Computed values

Q: What does r2SCAN give for CaZnBiSb (#139)?
A: The cell volume per atom is 27 A^3/atom.